r2SCAN run on Pt3Zr2Se10 (P-3m1), neutral vacant platinum site (site 2 of 2), 45-atom cell finished: near-Fermi-level density of states (DOS, window half-width ≈ 0.4 eV) = 0.183 states/eV per atom
optB88-vdW run on WNb2CN2 (P-6m2), fluorine atom occupying a nitrogen lattice site, 1 in 8 finished: near-Fermi-level density of states (DOS, window half-width ≈ 0.4 eV) = 0.335 states/eV per atom
HSE06 run on NbHf3C4 (Cmmm) finished: near-Fermi-level density of states (DOS, window half-width ≈ 0.4 eV) = 0.175 states/eV per atom
PBEsol run on TiNb2Ta3C6 (P1) (remark: doubtful: it relaxed to a cell whose proportions differ from the given one's by over 8%) finished: near-Fermi-level density of states (DOS, window half-width ≈ 0.4 eV) = 0.327 states/eV per atom
PBEsol run on In5S7 (C2/m), neutral vacant sulfur site (site 1 of 4), 36-atom cell finished: near-Fermi-level density of states (DOS, window half-width ≈ 0.4 eV) = 0.176 states/eV per atom
BEEF-vdW run on WCo2Pt (I-4m2) finished: near-Fermi-level density of states (DOS, window half-width ≈ 0.4 eV) = 0.959 states/eV per atom, spin polarisation in the vicinity of the Fermi level = -35.70 %, largest local magnetic moment (spin contribution) = 1.116 μB
LDA run on Sc3YTe8 (C2) finished: near-Fermi-level density of states (DOS, window half-width ≈ 0.4 eV) = 0.387 states/eV per atom
HSE06 run on In2PdY6 (P-62m), zirconium atom occupying an yttrium lattice site (14-fold site), 1 in 18 finished: near-Fermi-level density of states (DOS, window half-width ≈ 0.4 eV) = 1.003 states/eV per atom
BEEF-vdW run on MoNbS2Se2 (Pm), neutral vacant sulfur site (site 3 of 4), 24-atom cell finished: near-Fermi-level density of states (DOS, window half-width ≈ 0.4 eV) = 0.532 states/eV per atom
BEEF-vdW run on Nb8Pd (I4/mmm) finished: near-Fermi-level density of states (DOS, window half-width ≈ 0.4 eV) = 0.986 states/eV per atom
r2SCAN+SOC run on Al3Ag5 (C2/m) finished: near-Fermi-level density of states (DOS, window half-width ≈ 0.4 eV) = 0.234 states/eV per atom
HSE06 run on Sc4S3 (Cmmm), neutral vacant sulfur site (site 1 of 2), 28-atom cell finished: near-Fermi-level density of states (DOS, window half-width ≈ 0.4 eV) = 0.470 states/eV per atom
HISS run on Zr2HfN (Immm), neutral vacant hafnium site, 36-atom cell finished: near-Fermi-level density of states (DOS, window half-width ≈ 0.4 eV) = 0.448 states/eV per atom
PBEsol run on Ni8Pt3Fe (P2/m), neutral vacant nickel site (site 1 of 5), 24-atom cell finished: near-Fermi-level density of states (DOS, window half-width ≈ 0.4 eV) = 1.367 states/eV per atom, spin polarisation in the vicinity of the Fermi level = -44.00 %, total magnetization of the cell = 17.45 μB, largest local magnetic moment (spin contribution) = 2.965 μB
TM run on CuNi4Zr (F-43m), neutral vacant copper site, 24-atom cell finished: near-Fermi-level density of states (DOS, window half-width ≈ 0.4 eV) = 0.759 states/eV per atom
r2SCAN run on Pt13Co3 (Amm2), neutral vacant platinum site (site 2 of 7), 32-atom cell finished: near-Fermi-level density of states (DOS, window half-width ≈ 0.4 eV) = 0.992 states/eV per atom, spin polarisation in the vicinity of the Fermi level = -28.98 %, total magnetization of the cell = 21.53 μB, largest local magnetic moment (spin contribution) = 2.368 μB